atomic F adsorbed on Si-terminated TaSi2(10-12) precovered with 3.9 Cl per nm², 1.53 nm² cell
functional: RPBE//rev-vdW-DF2
remark: the same calculation in rev-vdW-DF2 missed its lab check on clean surfaces
binding energy to the surface (negative if bound): -4.72 eV
change in adsorption energy relative to the clean surface (positive = weaker binding): -0.02 eV

amorphous In-Ga-Zn oxide (In:Ga:Zn = 5:1:6), O atom (bonded to 1 In and 3 Zn; 3.17 Å from the defect) at interstitial H (charge -1; as H on metal; nearest metals Zn at 1.7 Å, Zn at 1.8 Å, Zn at 2.9 Å, Zn at 2.9 Å and In at 3.1 Å)
functional: r²SCAN
remark: such values missed their lab check; a learned potential made the glass; usually not the lowest form at this charge
¹⁷O quadrupolar coupling constant C_Q: 2.46 MHz
electric-field-gradient (EFG) asymmetry η: 0.71

monoclinic HfO2 (P21/c), C replacing O neighboring the Cu interstitial, charge 0, spin 1/2, on the O site with 4 Hf at a mean 2.20 Å, about C1 symmetry, nucleus: O with 3 Hf at 2.04 to 2.14 Å, 2.65 Å from the atom with the most spin
functional: DD-PBE0 on HSE06 geometries
a_iso(¹⁷O): -9.48 MHz
anisotropic ¹⁷O hyperfine coupling constant b (A∥ = a + 2b): -5.23 MHz
oxygen-17 quadrupole coupling constant (QCC): 0.86 MHz
Voronoi atomic spin population ρ: 0.032 electrons

C (Fd-3m), Ge substituting for C at the Lomer dislocation, Burgers vector 1/2⟨110⟩, line along ⟨110⟩, glide plane (001), core structure: 5/7 ring, one defect per 10.1 Å of line
functional: r²SCAN
remark: the crystal between the cell's cores is strongly sheared
nearest-neighbour distance of Ge in the bulk, charge state 0: 1.77 Å
net charge on the germanium atom from Löwdin population analysis, for the bulk defect with total charge 0: 1.05 e
relaxation volume in the bulk, charge state 0: 11.0 Å³

dissociation of adsorbed BHOC(CH3)(CHC(CH3)(O)) into adsorbed BOC(CH3)(CHC(CH3)(O)) and an adsorbed H atom on the (100) surface of Ir
functional: rev-vdW-DF2
remark: this method missed its lab check; the saddle is mainly another motion than the bond's breaking
ETS − EIS, with the adsorbed reactant as initial state: 0.10 eV

gaseous PdCl2, name: palladium dichloride
functional: binary-encounter-Bethe (BEB) theory on G0W0 levels//ωB97X-D3(BJ)
remark: not checked against measurements
total EI cross section (12 eV): 0.241 Å²
total EI cross section (15 eV): 1.98 Å²
total EI cross section (20 eV): 4.98 Å²
total EI cross section (30 eV): 8.80 Å²
total EI cross section (50 eV): 11.8 Å²
total EI cross section (70 eV): 12.4 Å²

Mn single atom + 2 V_Se2 (adjacent columns) in free-standing 1H-MoSe2 monolayer, at the energy maximum along the penetration reaction coordinate
functional: r²SCAN+rVV10
remark: the path didn't fully converge
perpendicular distance from the mid-plane of the sheet: 1.42 Å
q_Bader(Mn): 0.74 e
Mn magnetic moment (Hirshfeld): 3.91 Bohr magnetons
total magnetic moment: 5 Bohr magnetons
nearest-neighbour Mn–Se distance: 2.49 Å
nearest-neighbour Mn–Mo distance: 2.51 Å

amorphous In-Ga-Zn-O (In:Ga:Zn = 1:4:1), Ga atom (neighbours O at 1.89, 1.94, 2.04 and 2.06 Å; H at 1.59 Å; nearest metal Ga at 3.06 Å; 1.59 Å from the defect) at an O vacancy holding one H (charge +1; as H on metal; the missing O was bonded to 1 In and 2 Ga; nearest metals Ga at 2.0 Å, In at 2.1 Å, Ga at 2.2 Å, Ga at 3.1 Å and In at 3.6 Å)
functional: HSE06 on r²SCAN geometries
remark: such values missed their lab check; a learned potential made the glass
C_Q(⁷¹Ga): -23.8 MHz
electric-field-gradient (EFG) asymmetry η: 0.88

amorphous InGaZnO4 (cooled at 270 K/ps), Zn atom (bonded to 5 O; 3.38 Å from the defect) at an O vacancy holding one H (charge -1; as H on metal; the missing O was bonded to 1 In, 1 Ga and 2 Zn; nearest metals Ga at 1.7 Å, Zn at 1.9 Å, In at 2.1 Å, Zn at 2.2 Å and Zn at 3.4 Å)
functional: LAK on r²SCAN geometries
remark: such values missed their lab check; a learned potential made the glass; metals trap two of the electrons, and in HSE06 such forms are almost never as stable as charge +1; the sign means little, as η is near 1
zinc-67 quadrupolar coupling C_Q: -16.7 MHz

GaAl3P4 (P-43m), Be replacing Al, ordered alloy
functional: r²SCAN with HSE06 band edges + a hydrogenic model with r²SCAN's band mass
remark: this method missed its lab check
(0/-1) acceptor level above the valence band: 0.12 eV
(0/-1) acceptor level below the conduction band: 2.19 eV

amorphous In-Ga-Zn-O (In:Ga:Zn = 2:1:3), O atom (bonded to 2 In and 1 Zn; to 3 In and 1 Zn without the defect; 3.31 Å from the defect) at an O vacancy holding one H (charge -1; as H on metal; the missing O was bonded to 2 In and 2 Zn; nearest metals Zn at 1.7 Å, In at 1.8 Å, Zn at 2.0 Å, In at 2.4 Å and In at 3.5 Å)
functional: r²SCAN
remark: such values missed their lab check; a learned potential made the glass; it may ionize in a larger cell; metals trap two of the electrons, and in HSE06 such forms are almost never as stable as charge +1
¹⁷O quadrupolar coupling constant C_Q: 5.53 MHz
electric-field-gradient (EFG) asymmetry η: 0.80

diffusion of the pair of substitutional S and a vacancy on Ni sites along the (011) twin boundary in MnP-type NiSi
functional: RPBE
remark: not checked against measurements
E_seg relative to the same defect in bulk NiSi (negative = bound): -0.66 eV